Within DFT-r2SCAN, orthorhombic IrCr2SbO8 (space group Cmmm, orthorhombic) (ε_[001] = +0.75%, uniaxial) (remark: doubtful) is found to have a net spin moment of 0.3 μB per atom. Li4Sc3InTe8 (space group C2/m) was studied in optB88-vdW, where its formation energy from the elements equals -1.1 eV atom⁻¹. Within DFT-r2SCAN, orthorhombic LiSnNO (space group Pmmn, orthorhombic) (keeping the LiTiNO lattice) (remark: doubtful) is found to have an orientationally averaged effective hole mass (harmonic average) of 1.040 m₀. Within optB88-vdW, trigonal Ti3S3Se2Te (space group P3m1, trigonal) is found to have a calculated electronic band gap of 0.0 eV. YRu2Hg3 (space group P6/mmm) was studied in PBEsol+SOC, where its calculated electronic band gap equals 0.0 eV. tetragonal ZrAgGe2 (space group P4/nmm, tetragonal) was studied in PET-MAD-S 1.6 (machine-learned potential), where its shear modulus (VRH average) equals 55.92 GPa, its VRH Young's modulus equals 144.3 GPa, its second-order elastic constant C11 equals 186.7 GPa, its second-order elastic constant C12 equals 103.2 GPa, its second-order elastic constant C13 equals 76.50 GPa and its second-order elastic constant C33 equals 157.6 GPa. Within HLE17, tetragonal BaSrCa2Te8 (space group P422, tetragonal) is found to have an orientationally averaged effective hole mass (harmonic average) of 0.424 m₀. Within DFT-PBEsol, monoclinic Co3Ni4 (space group C2/m, monoclinic) is found to have a near-Fermi-level density of states (DOS, window half-width ≈ 0.2 eV) of 1.088 states/eV per atom, a spin polarisation of the electronic states near the Fermi level of -72.23 % and a largest local spin magnetic moment μ_spin of 1.659 μ_B.